We ran HSE06 on a neutral missing Ca atom (v(Ca)) (site 3 of 4) in orthorhombic Ca7Sn2GeN2 (Cmmm) (24-atom supercell, referenced to the pure elements) (remark: doubtful: it includes the strain energy of another functional's geometry) and found that its formation energy is 3.51 eV.
We ran PBEsol on a neutral Te-on-Se antisite (next to 3 Cd and 1 Hg) in Cd2HgSe2Te (Cm) (36-atom cell, from the pure elements) and found that its formation energy is 0.35 eV.
We ran r²SCAN+rVV10 on neutral antisite Co on the Sr sublattice (Co(Sr)) in monoclinic Sr2CoReO6 (P21/c) (40-atom supercell, referenced to the pure elements) (remark: not the ground state; doubtful: it includes the strain energy of another functional's geometry) and found that its formation energy is 6.08 eV.
When neutral antisite Al on the Cu sublattice (Al(Cu)) in trigonal Sr2Cu3Al6 (P31m) (33-atom supercell, referenced to the pure elements) is calculated with r²SCAN+rVV10, the formation energy is 0.06 eV.